According to r²SCAN, MgAu2In (Pmmn) has a resistivity times mean free path along worst axis of 12.0 ×10⁻¹⁶ Ω m².
According to r²SCAN, La5CoIn (P4/mmm) has a resistivity times mean free path along worst axis of 27.5 ×10⁻¹⁶ Ω m².
At the r²SCAN+rVV10 level, GaSnSe3 (Cmc21) shows a resistivity times mean free path along worst axis of 245 ×10⁻¹⁶ Ω m².
At the r²SCAN+U level, CoCrGeO6 (P42nm) shows a resistivity times mean free path along worst axis of 544 ×10⁻¹⁶ Ω m² and a spin polarisation of current of 100 %.
At the r²SCAN level, Y3Ni3Ga (Cmcm) shows a resistivity times mean free path along worst axis of 23.6 ×10⁻¹⁶ Ω m².
At the r²SCAN level, Sr2InGe (Amm2) shows a resistivity times mean free path along worst axis of 342 ×10⁻¹⁶ Ω m².
At the r²SCAN level, Zr2CS (zirconium carbosulfide) (R3m) shows a resistivity times mean free path along worst axis of 171 ×10⁻¹⁶ Ω m².
At the r²SCAN level, VSb2 (I4/mcm) shows a resistivity times mean free path along worst axis of 39.8 ×10⁻¹⁶ Ω m².
According to r²SCAN, Ba3Au8Zn3 (C2/m) has a resistivity times mean free path along worst axis of 34.7 ×10⁻¹⁶ Ω m².
At the r²SCAN level, Sc3IrGa3Ge2 (P-62m) shows a resistivity times mean free path along worst axis of 35.5 ×10⁻¹⁶ Ω m².
At the r²SCAN level, CaRhIn2 (Cmcm) shows a resistivity times mean free path along worst axis of 26.9 ×10⁻¹⁶ Ω m².
At the r²SCAN level, TiFe14Ge (Cmmm) shows a resistivity times mean free path along worst axis of 17.4 ×10⁻¹⁶ Ω m² and a spin polarisation of current of 47 %.
At the r²SCAN level, Ni5AuGa4 (P4/mmm) shows a resistivity times mean free path along worst axis of 10.2 ×10⁻¹⁶ Ω m².
According to r²SCAN, ZrFeCoSi2 (I-4m2) has a resistivity times mean free path along worst axis of 16.5 ×10⁻¹⁶ Ω m².
According to r²SCAN, Ti5Ga3 (P63/mcm) has a resistivity times mean free path along worst axis of 40.4 ×10⁻¹⁶ Ω m² and a spin polarisation of current of -18 %.
At the r²SCAN level, La5Mg2In (I4/mmm) shows a resistivity times mean free path along worst axis of 23.9 ×10⁻¹⁶ Ω m².
At the r²SCAN level, LaHfSn3 (P63/mmc) shows a resistivity times mean free path along worst axis of 42.5 ×10⁻¹⁶ Ω m².
At the r²SCAN level, HfZr2Ni3PdAs4 (Pm) shows a resistivity times mean free path along worst axis of 204 ×10⁻¹⁶ Ω m².
According to r²SCAN, Hf4W2C3P3 (C2/c) has a resistivity times mean free path along worst axis of 33.9 ×10⁻¹⁶ Ω m².
At the r²SCAN level, Au5In4Al (P1) shows a resistivity times mean free path along worst axis of 17.6 ×10⁻¹⁶ Ω m².
According to r²SCAN+rVV10, NpSbTe4 (C2/m) has a resistivity times mean free path along worst axis of 78.8 ×10⁻¹⁶ Ω m².
According to r²SCAN, Hf2TiNi4As4 (Pm) has a resistivity times mean free path along worst axis of 136 ×10⁻¹⁶ Ω m².
According to r²SCAN, NbRuGe (P-62m) has a resistivity times mean free path along worst axis of 29.9 ×10⁻¹⁶ Ω m².
At the r²SCAN level, Au4Sn2GeBi (I4/mmm) shows a resistivity times mean free path along worst axis of 9.12 ×10⁻¹⁶ Ω m².
At the r²SCAN level, Y2RhPt3Ge4 (P-4m2) shows a resistivity times mean free path along worst axis of 16.4 ×10⁻¹⁶ Ω m².
According to r²SCAN, HfTi2Ni3PdAs4 (Pm) has a resistivity times mean free path along worst axis of 181 ×10⁻¹⁶ Ω m².
At the r²SCAN level, LaYPdGa (Amm2) shows a resistivity times mean free path along worst axis of 32.6 ×10⁻¹⁶ Ω m².
At the r²SCAN level, UPd2Ge2 (I4/mmm) shows a resistivity times mean free path along worst axis of 18.8 ×10⁻¹⁶ Ω m².
According to r²SCAN, ZrTa4Mn5 (P4/mmm) has a resistivity times mean free path along worst axis of 21.6 ×10⁻¹⁶ Ω m².
According to r²SCAN+rVV10, Ca2GaBi2 (Cmc21) has a resistivity times mean free path along worst axis of 877 ×10⁻¹⁶ Ω m².
According to r²SCAN+rVV10, Ba2InSnS5 (Cmc21) has a resistivity times mean free path along worst axis of 311 ×10⁻¹⁶ Ω m².
According to r²SCAN, Mn5NiRh4 (P4/mmm) has a resistivity times mean free path along worst axis of 14.9 ×10⁻¹⁶ Ω m² and a spin polarisation of current of 39 %.